Q: What does PET-OMAD-S (machine-learned potential) give for IrCu₂Al in P2/m?
A: The ΔE_f is -0.33 eV per atom.